Calculated properties

rev-vdW-DF2//r²SCAN+rVV10 predicts that the reaction [C4H9S]* + MoCp2H2 → H* + [C4H9S]MoH(C5H5)2 (MoCp2H2 = bis(cyclopentadienyl)dihydridomolybdenum) at a full inhibitor layer of butanethiol (bound by BuSH → C4H9S* + ½ H2; 6.1 per nm²), less one molecule per cell, on bare W(110) (1.48 nm² cell) (remark: not checked against measurements; from a constrained structure, not a true saddle; the reference layer relaxed to a lower form; the top may be a constrained point on the way into the layer) has an ETS relative to the separated reactants of 2.96 eV and a surface reaction barrier starting from the adsorbed state of 3.42 eV.
transition-state theory on rev-vdW-DF2//r²SCAN+rVV10 gives the reaction O-H* + InCp → O-In* + CpH (InCp = (cyclopentadienyl)indium) on amorphous HfO2 with 6.7 OH per nm² (1.19 nm² cell, gas at 10 Pa) (remark: this method missed its lab check on sticking probabilities; one patch of a glass that a learned potential made) an Arrhenius activation energy for reaction from the adsorbed state (250 °C) of 0.57 eV, a log10 of the surface reaction rate constant relative to the adsorbed state, k in s⁻¹, T = 250 °C of 6.4, a log kb (base 10, backward reaction, s⁻¹) at 250 °C of 8.3 and a log10 of the reactive sticking coefficient at 250 °C of -3.7.
transition-state theory on HSE06-D3(BJ)//r²SCAN+rVV10 predicts that the reaction RuCp2 → C10H9Ru* + H* (by C-H scission, and then H2O leaves to the gas, taking the surface's OH with it; RuCp2 = bis(cyclopentadienyl)ruthenium) on amorphous MoO₃ with 4.1 OH/nm² (model of the native oxide on Mo) (surface cell area 1.46 nm², p = 10 Pa) (remark: r2SCAN+rVV10 missed its lab check on sticking probabilities; a lower path may exist; a spin crossing wasn't calculated; a structure isn't fully relaxed; from a constrained structure, not a true saddle; its electronic state is in doubt; one patch of a glass that a learned potential made; the path was followed in a higher electronic state; with estimated vibrations) has a log kb (base 10, backward reaction, s⁻¹) at 250 °C of -8.2 and a log10 of the reactive sticking coefficient at 250 °C of -10.1.
optB88-vdW//r²SCAN+rVV10 gives the reaction [C4H9S]* + Al(iBu)3 → iBu* + [C4H9S]Al(iBu)2 (Al(iBu)3 = triisobutylaluminium) at a full inhibitor layer of butanethiol (bound by BuSH → C4H9S* + ½ H2; 5.7 per nm²), less one molecule per cell, on bare Ru(0001) surface (1.57 nm² surface unit cell) (remark: not checked against measurements) a reaction energy to the adsorbed products, relative to the separated reactants of 0.41 eV.
r²SCAN+rVV10 predicts that the reaction O-H* + Cu(hfac)2 → O-Cu(hfac)* + Hhfac (Cu(hfac)2 = bis(hexafluoroacetylacetonato)copper) at a full inhibitor layer of (dimethylamino)trimethylsilane (bound by SiMe3(NMe2) + H* → SiC3H9* + C2H7N; 2.8 per nm²), less one molecule per cell, on a-SiO₂ slab with 4.1 surface OH per nm² (1.45 nm² surface unit cell) (remark: not checked against measurements; one patch of a glass that a learned potential made; the slab has a lower form) has a reaction energy to the adsorbed products, relative to the separated reactants of 0.10 eV and a reaction energy to the fully separated products, referenced to the separated reactants of 0.82 eV.
transition-state theory on rev-vdW-DF2//r²SCAN+rVV10 predicts that the reaction [C5H7N2]* + Mo(CO)6 → [C5H7N2]Mo(CO)5* + CO at a full inhibitor layer of 1,3-dimethylimidazol-2-ylidene (bound by IMe → C5H7N2* + ½ H2; 3.4 per nm²) on clean TiN(100) surface (surface cell area 1.78 nm², p = 10 Pa) (remark: not checked against measurements; from a constrained structure, not a true saddle; its electronic state is in doubt; the adsorbed precursor is ionized, so this holds only at about one per cell; the final products' energy is unknown; with estimated vibrations) has a log10(net TOF / s⁻¹) at 150 °C, without competing reactions of -34.9, a log10(net TOF / s⁻¹) at 250 °C, without competing reactions of -28.6 and a log10(net TOF / s⁻¹) at 350 °C, without competing reactions of -24.3.
r²SCAN+rVV10 predicts that the reaction Ru(dmbd)(CO)3 → RuC9H10O3* (in which the surface's O-H bond parts; Ru(dmbd)(CO)3 = tricarbonyl(2,3-dimethylbutadiene)ruthenium) on hydroxylated hexagonal La2O3(0001), with 10.0 OH per nm² (1.20 nm² cell) (remark: not checked against measurements; the slab has a lower form; the surface has many forms, and lower ones may exist) has a reaction energy to the adsorbed products, relative to the separated reactants of -1.31 eV.
transition-state theory on r²SCAN+rVV10 gives MoCl5 adsorbed on a full inhibitor layer of octylphosphonic acid (bound by OctPO3H2 → PC8H18O3* + ½ H2; 5.9 per nm²) on bare Mo(110) surface (1.54 nm² surface unit cell) (remark: not checked against measurements; the adsorbed precursor is ionized, so this holds only at about one per cell; with estimated vibrations) an Arrhenius desorption activation energy of the intact molecule at 400 °C of 1.11 eV, a log10 of the attempt frequency for molecular desorption in s⁻¹ at 400 °C of 16.8, a log10 of the molecular desorption rate constant in s⁻¹ at 250 °C of 6.1, a log10 of the molecular desorption rate constant in s⁻¹ at 400 °C of 8.5 and a log10 of the molecular desorption rate constant in s⁻¹ at 550 °C of 10.0.
optB88-vdW//r²SCAN+rVV10 predicts that the reaction [C4H9S]* + TiI4 → I* + [C4H9S]TiI3 at a full inhibitor layer of butanethiol (bound by BuSH → C4H9S* + ½ H2; 6.1 per nm²), less one molecule per cell, on bare Cu(111) (1.48 nm² cell) (remark: not checked against measurements) has a reaction energy to the adsorbed products, relative to the separated reactants of -0.97 eV.
r²SCAN+rVV10 gives the reaction Co(C5H5)* + H2 → CoH* + CpH on amorphous Al2O3 with 7.2 OH per nm², carrying the product of O-H* + CoCp2 → O-Co(C5H5)* + CpH (1.11 nm² cell) (remark: one patch of a glass that a learned potential made; the precursor's own reaction is doubtful; the reference surface isn't in its lowest form; the reference surface relaxed to a lower form; the slab has a lower form; the surface rearranged as it relaxed) a H–C separation at the saddle point for the bond that forms of 1.50 Å, a Co–H separation at the saddle point for the bond that forms of 1.47 Å, an interatomic H–H distance at the TS for a bond that breaks of 1.92 Å, a smallest of the 5 scissile cobalt–carbon bond distances at the transition state of 2.02 Å, a longest cobalt–carbon distance in the transition state among the 5 such bonds broken in the reaction of 2.12 Å and a minimum possible magnitude of the transition state's imaginary frequency of 651 cm⁻¹.
optB88-vdW//r²SCAN+rVV10 gives the reaction Ru(EtCp)(dmpd) → C14H19Ru* + H* (by C-H scission, with the H going to the surface's N; Ru(EtCp)(dmpd) = (2,4-dimethylpentadienyl)(ethylcyclopentadienyl)ruthenium) on bare cubic-phase TaN(100) with a distortion (1.54 nm² surface unit cell) (remark: r2SCAN+rVV10 missed its lab check on barriers; a higher saddle may lie on the way; a structure isn't fully relaxed; its electronic state is in doubt; the ideal slab's distortion is peculiar to this cell) an ETS relative to the separated reactants of -1.36 eV.